DFT results

ScSrBaSbO₆ [R3, No. 146] by MACE-MPA-0 (machine-learned potential) → volume 13.9 Å³/atom
Bi₅PbHg₂ [Cm, No. 8], (010)-plane biaxial strain: +1.6% by PET-OMAD-S (machine-learned potential) → volume 29.4 Å³/atom